DFT results

ωB97X-D3(BJ) gives gaseous SbCl2(OiPr) (name: dichloro(isopropoxo)antimony) a ZPE of 2.760 eV.

ωB97X-D3(BJ) predicts that gaseous SePhCl⁺ (doublet, cation of: chloro(phenyl)selenium) has a ZPE of 2.530 eV.

ωB97X-D3(BJ) gives gaseous Fe(chd)(CO)3⁻ (doublet, rearranged, anion of: tricarbonyl(1,3-cyclohexadiene)iron) a ZPE of 4.052 eV.

ωB97X-D3(BJ) gives gaseous MnCp(C2H4)(CO)2 (name: dicarbonyl(cyclopentadienyl)(ethylene)manganese) a ZPE of 4.337 eV.

ωB97X-D3(BJ) gives gaseous TaO(OH)(OtBu)2⁺ (doublet, cation of: bis(tert-butoxo)(hydroxo)oxotantalum) a ZPE of 7.288 eV.

ωB97X-D3(BJ) predicts that gaseous Ni(allyl)(hfac)⁺ (doublet, rearranged, cation of: (allyl)(hexafluoroacetylacetonato)nickel) has a ZPE of 3.874 eV.

ωB97X-D3(BJ) predicts that gaseous YCp2H⁻ (doublet, anion of: bis(cyclopentadienyl)hydridoyttrium) has a ZPE of 4.686 eV.

ωB97X-D3(BJ) predicts that gaseous Mn(SiH3)(CO)5⁺ (doublet, cation of: pentacarbonyl(silyl)manganese) has a ZPE of 1.867 eV.

ωB97X-D3(BJ) gives gaseous Hf(NiPr2)(OMe)3⁻ (doublet, anion of: (diisopropylamido)trimethoxohafnium) (remark: the ion is at best metastable) a ZPE of 8.653 eV.

ωB97X-D3(BJ) gives gaseous NbHEt4⁺ (doublet, rearranged, cation of: tetraethylhydridoniobium) a ZPE of 7.384 eV.

ωB97X-D3(BJ) predicts that gaseous AlMe2(hmds)⁻ (doublet, anion of: (bis(trimethylsilyl)amido)dimethylaluminium) (remark: the ion is at best metastable) has a ZPE of 8.178 eV.

ωB97X-D3(BJ) gives gaseous Pt(CO)2(PMe3) (name: dicarbonyl(trimethylphosphine)platinum) a ZPE of 3.567 eV.

ωB97X-D3(BJ) predicts that gaseous YPhCl2⁺ (doublet, rearranged, cation of: dichloro(phenyl)yttrium) has a ZPE of 2.516 eV.

ωB97X-D3(BJ) gives gaseous MnCp(CO)(CNMe) (name: carbonyl(cyclopentadienyl)(methyl isocyanide)manganese) (remark: a ground state's spin is unsure) a ZPE of 3.841 eV.

ωB97X-D3(BJ) predicts that gaseous P(NH2)(OtBu)2⁺ (doublet, cation of: aminobis(tert-butoxy)phosphine) has a ZPE of 7.681 eV.

ωB97X-D3(BJ) predicts that gaseous MnCp(CO)2(PF3)⁻ (doublet, anion of: dicarbonyl(cyclopentadienyl)(trifluorophosphine)manganese) has a ZPE of 2.991 eV.